formula, symmetry, system, functional, remark, result
LaY3Ag2, P4/mmm, "(110) surface, 10.1 Å film", vdW-DF3-opt1, doubtful: it includes the strain energy of another functional's geometry, surface formation energy 1.05 J m⁻²
CsRbCd2Sb2, P4mm, "Li substituting for Cd, 1 in 8", r2SCAN meta-GGA, -, substitution energy E_sub -0.49 eV
tetragonal AlCd2LiSe4, No. 82, "substitutional Sn on the Al site (Sn(Al)), 1 in 5", DFT (PBEsol), -, substitution energy E_sub 2.02 eV
monoclinic BiIn2LaTe4, No. 10, "substitutional Cd on the Bi site (Cd(Bi)), 1 in 4", PET-OMat-S (machine-learned potential), -, substitution energy E_sub -0.07 eV
rhombohedral Al5InN4As2, No. 146, "substitutional Zn on the Al site (Zn(Al)) (site 2 of 3), 1 in 10", DD-RSH-CAM, doubtful, theoretical max. energy gap near EF 0.803 eV; net spin magnetic moment per cell 1 μ_B
NaGaO2, -, "(010) film, about 7 Å thick", HISS, -, theoretical minimum direct band gap 4.901 eV
Ba4BiTeO, P21/m, "neutral Bi vacancy, 28-atom cell", DFT (PBEsol), -, electronic DOS in a window of about ±0.4 eV centered on the Fermi energy 0.766 states/eV per atom
monoclinic Ta3Zr2Ge4(010), No. 14, 13.9 Å film, DFT (PBEsol), -, surface formation energy 2.34 J m⁻²
rhombohedral LaCaAsSe, No. 160, "neutral missing Ca atom (v(Ca)), 28-atom cell", r2SCAN meta-GGA, -, average nearest-neighbor outward relaxation at the defect site 0.067 Å; greatest distance moved by any host atom 0.112 Å
orthorhombic Al4Ni2ScCa(010), No. 38, 8.0 Å film, HISS, doubtful: it includes the strain energy of another functional's geometry, surface formation energy 1.63 J m⁻²
tetragonal Bi3AuPd12, No. 123, "substitutional Cu on the Pd site (Cu(Pd)) (site 2 of 5), 1 in 24", r2SCAN meta-GGA, -, electronic DOS in a window of about ±0.4 eV centered on the Fermi energy 0.480 states/eV per atom
orthorhombic PdV4, No. 69, -, DFT (PBEsol), -, B0 205 GPa
Sc6Si2C, Fm-3m, "Hf substituting for Sc, 1 in 24", DFT (PBEsol), -, electronic DOS in a window of about ±0.4 eV centered on the Fermi energy 0.892 states/eV per atom
tetragonal ZnFe(110), No. 123, 10.7 Å film, r2SCAN meta-GGA, -, surface formation energy 1.84 J m⁻²
tetragonal Ag3Pd4Te, No. 139, "neutral missing Te atom (v(Te)), 32-atom cell", r2SCAN meta-GGA, -, average nearest-neighbor outward relaxation at the defect site 0.004 Å; greatest distance moved by any host atom 0.254 Å
hexagonal Ga3FeNb2, No. 194, -, DFT (PBEsol), -, C13 119.0 GPa; C33 288.8 GPa; C44 117.0 GPa; maximum atom-resolved spin moment 0.942 μ_B; VRH Poisson's ratio 0.266; longitudinal wave speed cL in a polycrystal 5.944 km s⁻¹
monoclinic Ni10TiTa, No. 12, -, SOGGA, -, electronic DOS in a window of about ±0.4 eV centered on the Fermi energy 1.013 states/eV per atom; energy relative to the composition-weighted average of TaNi5 and TiNi5 in their Cmmm forms -0.801 meV/atom
monoclinic AlGa3Ca2, No. 8, -, r²SCAN+D3(BJ), -, electronic DOS in a window of about ±0.2 eV centered on the Fermi energy 0.289 states/eV per atom
hexagonal InAuSc(10-10), No. 194, 16.5 Å film, DFT-LDA, -, E_vac − EF 3.13 eV
cesium tetrahydridoborate (CsBH4), -, "(001)-oriented slab, about 14 Å thick (on the ordered crystal's own axes), with Cl for the outermost H", HISS, -, theoretical minimum direct band gap 2.955 eV
monoclinic Zn2Ag2TeO6(010), No. 12, 4.6 Å film, HSE06 hybrid DFT, -, theoretical minimum direct band gap 3.010 eV
rhombohedral Ti2Si2MoC5, No. 160, "neutral missing C atom (v(C)) (next to 1 Mo and 3 Si), 40-atom cell", mBEEF, -, electronic DOS in a window of about ±0.4 eV centered on the Fermi energy 0.288 states/eV per atom
SnSi3, P1, -, HSE06+BSE, -, median energy of optical excitations 2.716 eV
orthorhombic VNb2ZrN4, No. 44, -, BLYP, doubtful: it includes the strain energy of another functional's geometry, formation energy -1.32 eV/atom